Simulation summary

Au2Ni2In (P3m1) was studied in DFT-PBEsol, where its formation enthalpy equals 0.2 eV/atom.
Bi3 Cu3 Sn2 (P4mm) was studied in DFT-PBE, where its formation enthalpy equals 0.2 eV/atom.
Li2RhAl (F-43m) was studied in PET-MAD-S 1.6 (machine-learned potential), where its formation enthalpy equals -0.5 eV/atom.
Within DFT-PBE, C1 Nb1 Pb1 Sn1 (P3m1) (remark: doubtful: it includes the strain energy of another functional's geometry) is found to have a formation enthalpy of 0.3 eV/atom.
Within PET-OMat-S (machine-learned potential), I1 Ni8 P1 (P-4) is found to have a formation enthalpy of 0.1 eV/atom.
Within PET-OMat-S (machine-learned potential), S1 Sb1 Te1 Tl1 (Pmm2) (remark: doubtful: it includes the strain energy of another functional's geometry) is found to have a formation enthalpy of -0.1 eV/atom.
Within DFT (LDA), Sn2VTe3S2Se (P3m1) (remark: doubtful: it includes the strain energy of another functional's geometry) is found to have a formation enthalpy of -0.3 eV/atom.
Within PET-OMat-S (machine-learned potential), ordered PdSi0.25Ge0.75 (R3) is found to have a formation enthalpy of -0.4 eV/atom.
Within DFT (LDA), ZnSiN2 (R-3m) is found to have a formation enthalpy of -0.7 eV/atom.
As3 Ga4 In3 Sb4 (R3m) was studied in MACE-MPA-0+D3(BJ) (machine-learned potential), where its formation enthalpy equals -0.1 eV/atom.
NaBaVO4 (sodium barium orthovanadate) (P3m1) was studied in PBE+U, where its formation enthalpy equals -2.7 eV/atom.
SnSb (P4/mmm) was studied in PET-OMAD-S (machine-learned potential), where its formation enthalpy equals 0.0 eV/atom.